{"compound": "YCo3Ni2", "space_group": "P6/mmm", "system": "(21-30) surface", "method": "r2SCAN meta-GGA", "surface energy σ [J m⁻²]": 2.05}
{"compound": "lanthanum metaborate (LaB3O6)", "space_group": "C2/c, monoclinic", "system": "(010) surface plane", "method": "r2SCAN meta-GGA", "surface energy σ [J m⁻²]": 0.62}
{"compound": "(110) Ru2CaGeN surface", "space_group": "Cmcm, orthorhombic", "method": "r2SCAN meta-GGA", "surface energy σ [J m⁻²]": 1.50}
{"compound": "(310) half-Heusler NiYSb surface", "system": "spin polarisation off", "method": "r2SCAN meta-GGA", "surface energy σ [J m⁻²]": 1.42}
{"compound": "(001) Ti4Ca4O11 surface", "space_group": "P1, triclinic", "method": "r2SCAN meta-GGA", "surface energy σ [J m⁻²]": 1.10}
{"compound": "(111) cadmium thiochromite thiospinel surface", "method": "r2SCAN meta-GGA", "surface energy σ [J m⁻²]": 1.03}
{"compound": "(30-32) PdHfAs surface", "space_group": "P-62m, hexagonal", "method": "r2SCAN meta-GGA", "surface energy σ [J m⁻²]": 1.17}
{"compound": "manganese tetraboride (MnB4)", "space_group": "Pnnm, orthorhombic", "system": "(101) surface plane", "method": "r2SCAN meta-GGA", "surface energy σ [J m⁻²]": 2.06}
{"compound": "(110) Ba5Ru2O11 surface", "space_group": "C2/c, monoclinic", "method": "r2SCAN meta-GGA", "surface energy σ [J m⁻²]": 0.79}
{"compound": "TiBe", "space_group": "Pm-3m", "system": "(210) surface", "method": "r2SCAN meta-GGA", "surface energy σ [J m⁻²]": 2.83}
{"compound": "(010) GaSc2As surface", "space_group": "Cmcm, orthorhombic", "method": "r2SCAN meta-GGA", "surface energy σ [J m⁻²]": 0.82}
{"compound": "(0001) PbAl2O7B2 surface", "space_group": "R32, rhombohedral", "method": "r2SCAN meta-GGA", "remark": "may be polar", "surface energy σ [J m⁻²]": 1.90}